Simulation summary

Formula; Space group; Case; Method; Mean density of states in a window of roughly ±0.4 eV centred on E_F [states/eV per atom]
A15 V₃Pd; -; point defect Ru_Pd, sublattice concentration 1/8; HISS; 0.686
NbMo6; R-3; neutral Mo-on-Nb antisite, 35-atom cell; HSE12; 0.397
SnSi₃C; Cm; -; DFT-PBEsol; 0.179
Cu4GaGe; C2/m; neutral Ga vacancy, 24-atom cell; DFT-PBEsol; 0.292